DD-PBE0 on HSE06 geometries predicts that nitrogen in an interstitial position adjacent to nitrogen at the carbon position in 4H-SiC (#186) (4H polytype, charge +1, spin 1/2, on the quasi-cubic site of C, about Cs symmetry, nucleus: C with 4 Si at 1.85 to 1.89 Å, 2.77 Å from the atom with the most spin, mean of 2 alike) has an A_iso(¹³C) of 15.5 MHz, a ¹³C anisotropic hyperfine parameter b (A∥ = a + 2b) of 2.76 MHz and a N↑ − N↓ in the atom's Voronoi cell of 0.025 electrons.